amorphous oxide with a metal composition of In:Ga:Zn = 2:3:1, O atom (neighbours Ga at 1.85 Å (which has 5 O), Ga at 1.87 Å (5 O), In at 2.21 Å (5 O)), pristine, quenched model 8 / r²SCAN ΔSCF (remark: not checked against measurements; a learned potential made the glass) / ΔBE(O 1s) relative to the O mean in the defect-free film: -0.11 eV
Ga2O3 in the amorphous state, O atom (neighbours Ga at 1.85 Å (which has 5 O), Ga at 1.92 Å (4 O), Ga at 1.96 Å (4 O); 2.35 Å from the defect) at an O vacancy holding one H (charge -1; as H on metal; the missing O was bonded to 3 Ga; nearest metals Ga at 1.5 Å, Ga at 1.7 Å, Ga at 2.0 Å, Ga at 3.1 Å and Ga at 3.3 Å) / LAK ΔSCF on r²SCAN geometries (remark: not checked against measurements; a learned potential made the glass; metals trap two of the electrons; without the cell's charged background, about 0.2 eV higher per unit of positive charge) / ΔBE(O 1s) relative to the O mean in the defect-free film: -0.50 eV
SiO2 on Si0.5Ge0.5(001) strained to Si, O atom (bonded to 2 Si at 1.63 to 1.64 Å with an angle of 134°; 4.0 Å from the defect's centre; 2.6 Å into the amorphous SiO2 from the interface) at an O vacancy (charge 0; 5.6 Å into the amorphous SiO2 from the interface) in a stack / PBEsol ΔSCF on HSE06 geometries (remark: atoms' shifts narrowly missed their lab check; one small model of the interface; the alloy is an ordered stand-in) / O 1s chemical shift relative to the same atom in the absence of the defect: 0.04 eV / O 1s core-level shift in the initial-state approximation, with respect to the same atom in the absence of the defect: 0.08 eV / final-state (screening) contribution to the O 1s binding energy shift relative to the same atom in the defect-free structure: -0.04 eV
hydroxylated α-Al2O3(0001) slab carrying 15.3 bridging OH groups per square nanometer of surface, surface O atom (bonded to 2 Al, and to Al of the adsorbate; accepting an H bond from O; level with the adsorbate-free surface's top heavy atom) beside the adsorbed product of the step O-H* + AlMe3 → O-AlMe2* + CH4, 0.73 nm⁻² coverage / HSE06 ΔSCF on r²SCAN+rVV10 geometries (remark: its lab check passed, but had no case like this; the product may have lower forms) / XPS chemical shift of O 1s from the substrate component: -0.11 eV
wurtzite ZnO (space group P63mc), Li on Zn's site next to interstitial Li, charge 0, atom: O with 2 Li at 1.95 to 1.96 Å and 3 Zn at 1.97 to 2.00 Å, 1.9 Å from the defect / r²SCAN ΔSCF (remark: such values missed their lab check) / O 1s core-level binding energy shift from the defect-free crystal: -0.15 eV / initial-state component of the oxygen 1s XPS chemical shift, referenced to the defect-free host: -0.29 eV / ΔE_B(O 1s) due to final-state effects (vs. the pristine host): 0.14 eV
amorphous oxide with a metal composition of In:Ga:Zn = 1:4:1, O atom (neighbours Ga at 1.84 Å (which has 4 O), Ga at 1.88 Å (4 O), In at 2.15 Å (6 O)), pristine, quenched model 8 / LAK ΔSCF on r²SCAN geometries (remark: not checked against measurements; a learned potential made the glass) / ΔBE(O 1s) relative to the O mean in the defect-free film: -0.14 eV
HfO2 on Si(001) with a nitrided SiO2 interfacial layer, O atom (bonded to 2 Si at 1.64 to 1.65 Å with an angle of 142°; 2.0 Å from the defect's centre; at the Si/SiO2 interface at the channel's upper face) at a Si dangling bond (backed by two Si and one O) with added F (charge 0; 0.2 Å into the amorphous SiO2 from the Si/SiO2 interface at the channel's upper face) in a stack / PBEsol ΔSCF on HSE06 geometries (remark: atoms' shifts narrowly missed their lab check; one small model of the interface) / O 1s chemical shift relative to the same atom in the absence of the defect: 0.16 eV / O 1s core-level shift in the initial-state approximation, with respect to the same atom in the absence of the defect: 0.14 eV / final-state (screening) contribution to the O 1s binding energy shift relative to the same atom in the defect-free structure: 0.02 eV
amorphous ternary oxide containing gallium and zinc in a mole ratio of 1 to 1, O atom (neighbours Ga at 1.85 Å (which has 4 O), Ga at 2.00 Å (6 O), Zn at 2.04 Å (4 O), Zn at 2.18 Å (3 O); 2.87 Å from the defect) at an O vacancy (charge 0; the missing O was bonded to 1 Ga and 2 Zn; nearest metals Zn at 1.4 Å, Ga at 1.7 Å, Zn at 1.9 Å, Ga at 3.1 Å and Ga at 3.4 Å) / HSE06 ΔSCF on r²SCAN geometries (remark: not checked against measurements; a learned potential made the glass) / ΔBE(O 1s) relative to the O mean in the defect-free film: 0.14 eV
interface model of monoclinic HfO2(001) on a-SiO2, O atom (bonded to 1 Si at 1.60 Å and 2 Hf at 2.24 to 2.27 Å; 3.6 Å from the defect's centre; at the interface) at interstitial H (charge +1; 3.3 Å into the amorphous SiO2 from the interface) in a stack / PBEsol ΔSCF on HSE06 geometries (remark: atoms' shifts narrowly missed their lab check; one small model of the interface) / O 1s chemical shift relative to the same atom in the absence of the defect: 0.78 eV / O 1s core-level shift in the initial-state approximation, with respect to the same atom in the absence of the defect: 0.68 eV / final-state (screening) contribution to the O 1s binding energy shift relative to the same atom in the defect-free structure: 0.10 eV
amorphous In-Ga oxide (In:Ga = 3:1), O atom (neighbours Ga at 1.86 Å (which has 4 O), In at 2.23 Å (5 O), In at 2.26 Å (6 O), In at 2.59 Å (6 O); 2.4 Å from the defect) at an O vacancy (charge +2; the missing O was bonded to 3 In and 1 Ga; nearest metals In at 1.9 Å, In at 2.2 Å, Ga at 2.4 Å, In at 2.6 Å and In at 3.3 Å) / LAK ΔSCF on r²SCAN geometries (remark: not checked against measurements; a learned potential made the glass; without the cell's charged background, about 0.2 eV higher per unit of positive charge) / ΔBE(O 1s) relative to the O mean in the defect-free film: 0.81 eV
ordered Hf0.5Zr0.5O2 (space group Pc, no. 7), Ta substituting for Hf next to Al substituting for Hf (Ta_Hf–Al_Hf), polar orthorhombic phase, Hf and Zr in alternate (001) planes, charge 0, atom: O with 1 Al at 2.04 Å, 2 Zr at 2.16 to 2.40 Å and 1 Ta at 2.23 Å, 2.0 Å from the defect / HSE06 ΔSCF on r²SCAN geometries (remark: such values missed their lab check) / O 1s XPS chemical shift vs. the equivalent site in the defect-free crystal: -0.25 eV / O 1s XPS chemical shift vs. the mean of all oxygen sites in the defect-free crystal: -0.02 eV
amorphous ternary oxide containing indium and zinc in a mole ratio of 1 to 3, O atom (neighbours Zn at 1.91 Å (which has 3 O), Zn at 1.98 Å (4 O), Zn at 2.10 Å (4 O), In at 2.36 Å (5 O); 2.61 Å from the defect) at an O vacancy (charge 0; the missing O was bonded to 2 In and 2 Zn; nearest metals Zn at 1.8 Å, In at 2.2 Å, In at 2.2 Å, Zn at 2.4 Å and Zn at 3.1 Å) / LAK ΔSCF on r²SCAN geometries (remark: not checked against measurements; a learned potential made the glass; it may ionize in a larger cell) / ΔBE(O 1s) relative to the O mean in the defect-free film: 0.36 eV